{"formula": "NiPdAlF6", "sg": "No. 15", "xc": "r2SCAN+U", "K/μ": 3.21, "v_l [km s⁻¹]": 4.41, "sound velocity v_T (shear mode) [km s⁻¹]": 2.07, "mean acoustic wave velocity [km s⁻¹]": 2.33, "Debye temp. [K]": 296, "minimum lattice thermal conductivity [W/m·K]": 0.87}
{"formula": "BaMg6Sn2", "sg": "No. 123", "xc": "DFT-r2SCAN", "remark": "metallic, and in good metals electrons carry most of the heat", "K/μ": 1.55, "v_l [km s⁻¹]": 4.53, "sound velocity v_T (shear mode) [km s⁻¹]": 2.67, "mean acoustic wave velocity [km s⁻¹]": 2.95, "Debye temp. [K]": 295, "minimum lattice thermal conductivity [W/m·K]": 0.62}
{"formula": "Ca3Ir2Zn9", "sg": "Immm", "xc": "DFT-r2SCAN", "remark": "metallic, and in good metals electrons carry most of the heat", "K/μ": 2.17, "v_l [km s⁻¹]": 4.03, "sound velocity v_T (shear mode) [km s⁻¹]": 2.15, "mean acoustic wave velocity [km s⁻¹]": 2.40, "Debye temp. [K]": 274, "minimum lattice thermal conductivity [W/m·K]": 0.68}
{"formula": "RbMgAuSe2", "sg": "Cmme", "xc": "r2SCAN+rVV10", "K/μ": 2.68, "v_l [km s⁻¹]": 2.61, "sound velocity v_T (shear mode) [km s⁻¹]": 1.30, "mean acoustic wave velocity [km s⁻¹]": 1.46, "Debye temp. [K]": 144, "minimum lattice thermal conductivity [W/m·K]": 0.32}